Computed values

sodium nickel sulfide (Na$_2$NiS$_2$) [No. 36]; HSE06+D3; theoretical band gap: 2.42 eV
Ti2SnO6 [P42/mnm]; DFT (r2SCAN); electronic contribution to the dielectric constant from r2SCAN: 5.84